Computed values

Cs2TlMnCl6, (110) film, about 8 Å thick (on the ordered crystal's own axes), with I for the outermost Cl by PBEsol+U -> net magnetization 0.43 μ_B/atom
tetragonal GaPt6Ti (P4/mmm, tetragonal), Au on the Pt site (next to 2 Ga, 8 Pt and 2 Ti), 1 in every 24 substituted by mBEEF -> density of states within about 0.4 eV of the Fermi energy 0.429 states/eV per atom